Calculations on cubic Ti₃Al (space group Pm3̄n) (on the lattice of V3Al) with HISS yield a density of states within about 0.2 eV of the Fermi level of 0.834 states/eV per atom.

With r²SCAN, we obtain for cubic NbIrSi (space group F4̄3m) an electron effective mass of 0.23 m_e.

With HSE, we obtain for TlGaF6 (space group R-3) (+3% biaxial strain in the (0001) plane, other dimensions held) a computed smallest direct gap of 4.787 eV, an energy relative to the unstrained cell of 1.200 meV/atom and a mean in-plane stress, positive in tension of 0.985 GPa.

With BEEF-vdW, we obtain for rhombohedral Al₃S₂ (space group R3̄m) a density of states within about 0.2 eV of the Fermi level of 0.407 states/eV per atom.

With AM05, we obtain for orthorhombic Al₅N₂PAs₂ (space group Imm2) a density of states within about 0.2 eV of the Fermi level of 0.038 states/eV per atom.

Calculations on tetragonal Cd₂Sn₂SeS₃ (space group I4/mmm) with WC (remark: doubtful: it includes the strain energy of another functional's geometry) yield a formation energy of -0.5 eV/atom.

Calculations on C8H10N2 (space group P21/c) (at 6 GPa) with rVV10 (remark: doubtful: the cell isn't fully relaxed) yield a hole mass (harmonic mean over directions) of 1.322 m_e.

With r²SCAN, we obtain for Mg2CdZnTe4 (space group Cm) (-1.5% uniaxial strain along [001]) a hole mass (harmonic mean over directions) of 0.445 m_e, an energy relative to the unstrained cell of 1.044 meV/atom and a uniaxial stress, positive in tension of -0.644 GPa.

With GGA-PBEsol, we obtain for monoclinic Cd₂HfZrN₄ (space group P2/m) (on the lattice of Mg2HfZrN4) an elastic Debye temperature of 494.9 K.

With GGA-PBEsol, we obtain for tetragonal FeCo₂Ni₉ (space group P4/mmm) a volume of 10 Å³/atom.

Calculations on tetragonal CrFe₂Ru (space group P4mm) with PET-OMat-S (machine-learned potential) (remark: not the ground state) yield a shear modulus (Hill average) of 78.08 GPa, a Young's modulus (Hill average) of 203.1 GPa, an energy relative to the I4/mmm structure of -8.87 meV/atom, a Poisson's ratio (Hill average) of 0.301, a longitudinal speed of sound in a polycrystal of 5.521 km/s and a transverse speed of sound in a polycrystal of 2.948 km/s.

With rVV10, we obtain for monoclinic In₂Al₅GaTe₄S₄ (space group Cm) a volume of 28 Å³/atom.

Calculations on LaCu2Ga (space group R-3m) with r²SCAN yield a volume of 19 Å³/atom.

Calculations on orthorhombic Na₃TaSe₃Te (space group Cmc2₁) with DFT-LDA yield an electron effective mass of 0.98 m_e.

With PBEsol+DMFT, we obtain for rhombohedral TaV₂C₂ (space group R3̄m) a largest lasting moment of a d shell in the paramagnet of 0.161 μB, a largest instantaneous moment of a d shell of 1.779 μB and a mass enhancement of the quasiparticles of 1.209.

With r2SCAN+D3(BJ), we obtain for MnIrO4 (space group Pmc21) (remark: doubtful) a magnetic moment of 0.3 μB/atom.

Calculations on C6H10INO2 (space group P-1) with HSE06+D3 yield a computed smallest direct gap of 5.070 eV.

With HSE, we obtain for monoclinic CoSCl (space group C2/m) (on the lattice of VSCl) a computed smallest direct gap of 2.760 eV.

With GGA-PBEsol, we obtain for monoclinic Fe₂Pt₂Ni₅ (space group C2/m) a volume of 12 Å³/atom.

Calculations on La3Al2In4 (space group C2/m) with GGA-PBEsol yield a formation energy of -0.5 eV/atom.

With GGA-PBEsol, we obtain for tetragonal Ta₈V (space group I4/mmm) a computed band gap of 0.0 eV.

With GW (G0W0 from r2SCAN), we obtain for trigonal ZnS (space group P3m1) (-1% biaxial strain in the (10-10) plane) (remark: doubtful: the k-mesh, or the interpolation on it, may be too coarse) a computed band gap of 3.6 eV. Experiment gives unstrained ZnS (phase not stated) a band gap of 3.68 eV (bulk, approximate value).

Calculations on rhombohedral Sr₂TaZrO₆ (space group R3̄) (on the lattice of Ca2TaZrO6) with r²SCAN yield a mean distance to the nearest neighbour of 2.097 Å and a mean distance from the Sr site to its 6 nearest neighbours of 2.686 Å.

With vdW-DF, we obtain for hexagonal Zr₄N₂SbS (space group P6̄m2) a volume of 17 Å³/atom.